Computed values

| Crystal | Case | Functional | Remark | Result |
|---|---|---|---|---|
| clean (-111)-oriented monoclinic HfO<sub>2</sub> surface | surface O atom (bonded to 2 Hf, and to Hf of the adsorbate; level with the adsorbate-free surface's top heavy atom) beside intact adsorbed HfCl4, adsorbate coverage of 0.76 per nm² | HSE06 ΔSCF on r²SCAN+rVV10 geometries | its lab check passed, but had no case like this; partly dissociated, with a bond stretched by over 18% | O 1s core-level binding energy (CLBE, from the surface's pre-adsorption vacuum level, aligned to one measured peak) 535.63 eV; O 1s BE shift from the substrate signal 0.15 eV |
| α-cristobalite SiO2(101) with 4.9 single silanols per nm² | surface O atom (bonded to Si, and to Si of the adsorbate; 0.1 Å above the adsorbate-free surface's top heavy atom) beside the adsorbed product of the step O-SiH(NMe2)2* → O-SiH2(NMe2)* + MeN=CH2 (earlier: SiH(NMe2)3 binds at O-H and loses NMe2 as HNMe2), coverage 0.61 per nm² | HSE06 ΔSCF on r²SCAN+rVV10 geometries | its lab check passed, but had no case like this; the product may have lower forms | O 1s core-level binding energy (CLBE, from the surface's pre-adsorption vacuum level, aligned to one measured peak) 537.99 eV; O 1s BE shift from the substrate signal 0.04 eV |
| hydroxylated α-Al<sub>2</sub>O<sub>3</sub>(0001) termination with 15.3 μ-OH/nm² | surface O atom (bonded to 2 Al, and to Hf of the adsorbate; 0.1 Å below the adsorbate-free surface's top heavy atom; one of 2 alike) beside the adsorbed product of the step O-H* + O-HfCl3* → (O)2HfCl2* + HCl (earlier: HfCl4 binds at O-H and loses Cl as HCl), adsorbate coverage of 0.73 per nm² | r²SCAN ΔSCF on r²SCAN+rVV10 geometries | its lab check passed, but had no case like this; the product may have lower forms | O 1s core-level binding energy (CLBE, from the surface's pre-adsorption vacuum level, aligned to one measured peak) 534.17 eV; O 1s BE shift from the substrate signal -0.07 eV; O 1s initial-state shift vs. the substrate line 0.03 eV; final-state contribution to the O 1s core-level shift relative to the substrate peak -0.10 eV |
| (2×1)-reconstructed Si(100) surface with each dimer atom capped by one H | O atom (in C5H6F3O2; bonded to C, and to Si of the surface; accepting an H bond from O) of reacted trifluoroacetylacetone (enol) (turned into C5H6F3O2 (with H from the slab, on Si)), adsorbate coverage of 0.85 per nm² | r²SCAN ΔSCF on r²SCAN+rVV10 geometries | its lab check passed, but had no case like this; other products may be lower | O 1s core-level binding energy (CLBE, from the surface's pre-adsorption vacuum level, aligned to one measured peak) 536.85 eV |
| Mo(110)-(2×1)-O (θ = 1/2, 3-fold hollow sites) | surface O atom (bonded to 3 Mo, and to Zr of the adsorbate; 0.1 Å above the adsorbate-free surface's top heavy atom; one of 2 alike) beside intact adsorbed ZrCp(NMe2)3, adsorbate coverage of 0.89 per nm² | PBEsol ΔSCF on r²SCAN+rVV10 geometries | its lab check passed, but had no case like this; at best metastable, as a reacted form is lower | O 1s core-level binding energy relative to E<sub>F</sub> (calibrated against one experimental peak) 530.93 eV |
| amorphous InGaZnO<sub>4</sub> bearing 6.9 OH groups per square nanometer | O atom (in CO2; bonded to C, and to 2 Zn of the surface) of reacted CO2 (turned into CHO3 (with OH from the slab, on In and Zn)), adsorbate coverage of 0.86 per nm² | r²SCAN ΔSCF on r²SCAN+rVV10 geometries | its lab check passed, but had no case like this; one small patch, and a learned potential made the glass; the surface is metastable, as it has a lower form; other products may be lower | O 1s core-level binding energy (CLBE, from the surface's pre-adsorption vacuum level, aligned to one measured peak) 537.08 eV; O 1s BE shift from the substrate signal 2.53 eV; O 1s initial-state shift vs. the substrate line 1.25 eV; final-state contribution to the O 1s core-level shift relative to the substrate peak 1.28 eV |
| a-Si<sub>3</sub>N<sub>4</sub> with 4.3 NH<sub>2</sub>/nm² and 4.3 NH/nm² | O atom (in O2; bonded to O, and to Si of the surface) of reacted O2 (split into O (on N) and O (on Si)), adsorbate coverage of 0.86 per nm² | r²SCAN ΔSCF on r²SCAN+rVV10 geometries | its lab check passed, but had no case like this; one small patch, and a learned potential made the glass; the surface is metastable, as it has a lower form; other products may be lower; less sure, as electrons probably drifted into a level that the hole pulls down | O 1s core-level binding energy (CLBE, from the surface's pre-adsorption vacuum level, aligned to one measured peak) 534.45 eV |